DFT results

When tetragonal Sr4AsSe2Cl [I4/mmm] is calculated with r²SCAN+rVV10, the shortest Sr–As distance is 3.00 Å, the shortest Sr–Cl distance is 3.10 Å and the shortest Sr–Se distance is 3.11 Å.
We ran r²SCAN on tetragonal Pt-Co-Ga compound Pt2CoGa [I4/mmm] and found that its shortest Pt–Co distance is 2.67 Å and its shortest Pt–Ga distance is 2.67 Å.